Calculated properties

Within GGA-PBEsol, YHfRu2 [P4/mmm] (biaxial ε∥ = -1.2%, (001) plane) is found to have a density of states within about 0.2 eV of the Fermi level of 0.413 states/eV per atom and a mean Fermi velocity of 6.831 10⁵ m/s.
Within GGA-PBE, TaCuAl2 [I4/mmm] (applied [100]–[001] shear of +1.12%) is found to have a density of states within about 0.2 eV of the Fermi level of 1.095 states/eV per atom, a mean Fermi velocity of 2.758 10⁵ m/s, an energy relative to the unstrained cell of 0.408 meV/atom and a shear stress of 0.760 GPa.
ZrNiSi2 [P4/mmm] (on the lattice of TiNiSi2) was studied in GGA-PBE, where its density of states within about 0.2 eV of the Fermi level equals 0.400 states/eV per atom and its largest spin moment on one atom equals 0.000 μB.
Within GGA-PBEsol, PtAu [Pm-3m] is found to have a density of states within about 0.2 eV of the Fermi level of 0.726 states/eV per atom and a mean Fermi velocity of 4.597 10⁵ m/s.